Simulation summary

[DFT-r2SCAN] Al substituting for Mo at the (112)[1-10] symmetric tilt grain boundary in C11b MoSi2, substituting on the most open Mo site, one solute atom per 0.82 nm² (remark: not checked against measurements): segregation energy from substitutional solution in the MoSi2 bulk (negative when the solute is bound) = -1.52 eV
[DFT-PBEsol] S substituting for Si at the coincidence interface of tetragonal MoSi2(110) with Ru(0001), Γ = 1/1.24 atoms/nm², 7:19 interface supercell, twisted by 4.2°, Ru lattice strained 1.6% and 1.3% (remark: not checked against measurements; an idealized interface, with no sites tried inside the Ru): E_seg,min (from a substitutional site in bulk MoSi2, negative if bound) = -1.20 eV
[DFT-r2SCAN] Cl substituting for Si at the coincidence interface of tetragonal MoSi2(110) with Si-terminated 3C-SiC(111), one solute atom per 0.71 nm², with SiC strained -2% and -2.3% to fit a 4:9 surface-cell match at 0.1° rotation (remark: not checked against measurements; an idealized interface, with no sites tried inside the SiC): E_seg,min (from a substitutional site in bulk MoSi2, negative if bound) = -3.24 eV
[DFT-r2SCAN] B substituting for Si at the metastable form of the coincidence interface of tetragonal MoSi2(110) with O-terminated α-quartz SiO2(0001), substituting for Si 0.6 Å from the interface plane, towards the SiO2, one solute atom per 1.59 nm², matched at 9:7 surface cells, rotated by 19°, SiO2 strained by 4.4% and 4% (remark: not checked against measurements; an idealized interface, with no sites tried inside the SiO2; the partner has distorted; the clean interface may be only metastable; the host has moments that may be an artifact): segregation energy from substitutional solution in the MoSi2 bulk (negative when the solute is bound) = -0.83 eV
[DFT-PBEsol] Si substituting for Mo at the tetragonal MoSi2(110)/Ti-terminated TiN(111) coincidence interface, antisite areal density 1/0.71 nm⁻², 4:9 coincidence-site supercell, twisted by 0.1°, with 0.9% and 0.6% strain on TiN (remark: not checked against measurements; an idealized interface, with no sites tried inside the TiN): E_seg,min (from a substitutional site in bulk MoSi2, negative if bound) = -3.80 eV
[DFT-r2SCAN] S substituting for Si at the tetragonal MoSi2(110)/Ta-terminated WC-type TaN(0001) coincidence interface, solute replacing the most open Si atom, one per 0.71 nm², 4:9 surface-cell coincidence, 0.1° rotation, strain on TaN 2.8% and 2.5% (remark: not checked against measurements; an idealized interface, with no sites tried inside the TaN): segregation energy from substitutional solution in the MoSi2 bulk (negative when the solute is bound) = -0.28 eV
[DFT-r2SCAN] S substituting for Si at the coincidence interface of tetragonal MoSi2(110) with Ti(0001), one solute atom per 0.71 nm², matched at 4:9 surface cells, rotated by 0.1°, Ti strained by 2.8% and 2.5% (remark: not checked against measurements; an idealized interface, with no sites tried inside the Ti; a lower structure may exist; a lower, rearranged form isn't counted): E_seg,min (from a substitutional site in bulk MoSi2, negative if bound) = -1.79 eV
[DFT-PBEsol] C substituting for Si at the coincidence interface of tetragonal MoSi2(110) with β-Si3N4(0001), one solute atom per 0.53 nm², with Si3N4 strained 3.1% and 2.8% to fit a 3:1 surface-cell match at 29.9° rotation (remark: not checked against measurements; an idealized interface, with no sites tried inside the Si3N4; the solute relaxes over 1 Å off that site): E_seg,min (from a substitutional site in bulk MoSi2, negative if bound) = -1.83 eV
[RPBE] Si substituting for Mo at the coincidence interface of tetragonal MoSi2(110) with bcc Ta(110), one antisite atom per 1.06 nm², matched at 3:7 surface cells, rotated by 24.7°, Ta strained by 1.4% and -3.1% (remark: not checked against measurements; an idealized interface, with no sites tried inside the Ta): E_seg,min (from a substitutional site in bulk MoSi2, negative if bound) = -3.06 eV